First-principles data

When HCl adsorbed on GaAs(100)-(2×2), ending in As dimers with one H each (coverage 0.78 per nm², intact) is calculated with r2SCAN+rVV10, the shortest nonbonded distance from adsorbate H to surface As is 2.38 Å and the largest change in Cl-H bond length on adsorption is 0.031 Å.